Simulation summary

According to r²SCAN ΔSCF on r²SCAN+rVV10 geometries, an S atom (in F2S, which has no bond to the surface; bonded to 2 F) of reacted SF6 (split into F2S (with no bond to the surface) and 4 × F (on Ti)) on pristine TiN(100) (adsorbate coverage of 0.86 per nm²) (remark: not checked against measurements; other products may be lower) has an initial-state contribution to ΔCEBE(S 2p3/2) w.r.t. S bonded to 6 F in an isolated SF6 molecule, with the work function φ of the adsorbate-free slab added of -9.84 eV.
At the r²SCAN ΔSCF on r²SCAN+rVV10 geometries level, an S atom (in CH3O3S; bonded to 3 O and C) of the adsorbed product of the step OH* + MeSO3H → O3SMe* + H2O on hydroxylated hexagonal La2O3(0001), with 10.0 OH per nm² (coverage 0.83 per nm²) (remark: not checked against measurements; one of several forms of this termination; the surface is metastable, as it has a lower form; the product may have lower forms) shows an initial-state part of the S 2p3/2 shift (relative to S bonded to 3 O and C in gaseous MeSO3H) of -0.91 eV.